Formula  Space group  Method  Result
Cu$_{2}$ZnY$_{2}$Se$_{5}$  #8  r²SCAN  average electron effective mass 0.27 m_0
EuCa$_{3}$Zn$_{2}$  #99  PET-OMat-S (machine-learned potential)  lowest optical phonon frequency at Γ (imaginary shown as negative) 46.55 cm⁻¹